Computed values

Sr2Pt(OH)8 (P21/c) by r²SCAN shifted to the HSE06 gap → threshold energy for direct absorption of 1 per micrometer 4.74 eV, calculated excess of the optical onset over the energy gap 0.16 eV, threshold energy for direct absorption of 10 per micrometer 4.89 eV, direct-transition absorption coefficient α(589 nm) 0.00 per μm, photovoltaic efficiency limit of a 0.5 μm film from direct optical transitions 0.0 %
CaAg2CoF6 (P21/c) by r²SCAN+U shifted to the HSE06 gap → threshold energy for direct absorption of 1 per micrometer 4.28 eV, calculated excess of the optical onset over the energy gap 1.12 eV, threshold energy for direct absorption of 10 per micrometer 6.43 eV, direct-transition absorption coefficient α(589 nm) 0.00 per μm, photovoltaic efficiency limit of a 0.5 μm film from direct optical transitions 0.1 %